Calculated properties

Within DD-PBE0 on r2SCAN geometries, an interstitial Ru atom in phosphosilicate glass with P/Si ratio 1/8 (net charge 0, mean of the cells) (remark: not checked against measurements; the glass is a bond-switching model) is found to have a barrier to migrate 10 Å from its lowest site of 1.82 eV.
Within PBEsol on r2SCAN geometries, an extra Cu atom in hydrogenated amorphous silicon carbonitride (SiCN:H) with 21% H (charge 0, mean over cells) (remark: not checked against measurements; the glass is a bond-switching model; charge or spin leaves the guest in some cells; the guest binds to a flaw of the glass in some cells; may be too low, as a lower state was found) is found to have a barrier to migrate 10 Å from its lowest site of 1.79 eV.
Within r²SCAN, interstitial Al in amorphous MgAl₂O₄ (net charge +3, mean of the cells) (remark: not checked against measurements; a learned potential made the glass; a lower path may be missing) is found to have a barrier to migrate 10 Å from its lowest site of 3.60 eV.
Within r2SCAN+rVV10 on r2SCAN geometries, an extra Mg atom in amorphous InGaZnO4 (charge +2, mean over cells) (remark: not checked against measurements; a learned potential made the glass) is found to have a barrier to migrate 10 Å from its lowest site of 2.42 eV.
an extra Li atom in amorphous silicon oxycarbide with 9% C and no H (charge +1, mean over cells) was studied in r2SCAN+rVV10 on r2SCAN geometries (remark: not checked against measurements; the glass is a bond-switching model), where its barrier to migrate 10 Å from its lowest site equals 0.78 eV.
Within r²SCAN, a single Al interstitial in densified amorphous SiO₂ (net charge +1, mean of the cells) (remark: not checked against measurements; the glass is a bond-switching model) is found to have a barrier to migrate 10 Å from its lowest site of 2.56 eV.
interstitial Mn in amorphous SiO₂ (net charge +1, mean of the cells) was studied in r²SCAN (remark: this method missed its lab check; a learned potential made the glass), where its barrier to migrate 10 Å from its lowest site equals 0.65 eV.
Within HSE06 on r2SCAN geometries, an extra Sr atom in amorphous InGaZnO4 (charge +2, mean over cells) (remark: not checked against measurements; a learned potential made the glass) is found to have a barrier to migrate 10 Å from its lowest site of 3.21 eV.
an interstitial Cu atom in phosphosilicate glass with P/Si ratio 1/8 (net charge +1, mean of the cells) was studied in r2SCAN+rVV10 on r2SCAN geometries (remark: not checked against measurements; the glass is a bond-switching model), where its barrier to migrate 10 Å from its lowest site equals 1.06 eV.
interstitial Cs in amorphous InGaZnO₄ (net charge +1, mean of the cells) was studied in r2SCAN+rVV10 on r2SCAN geometries (remark: not checked against measurements; a learned potential made the glass; a lower path may be missing), where its barrier to migrate 10 Å from its lowest site equals 3.83 eV.
interstitial Cu in amorphous Hf₂Si₂O₅N₂ (net charge 0, mean of the cells) was studied in r2SCAN+rVV10 on r2SCAN geometries (remark: not checked against measurements; a learned potential made the glass; charge or spin leaves the guest in some cells), where its barrier to migrate 10 Å from its lowest site equals 1.64 eV.
Within r²SCAN, an extra In atom in hydrogenated amorphous silicon nitride (SiN:H) with 20% H (charge +1, mean over cells) (remark: not checked against measurements; the glass is a bond-switching model; the guest binds to a flaw of the glass in some cells) is found to have a barrier to migrate 10 Å from its lowest site of 2.40 eV.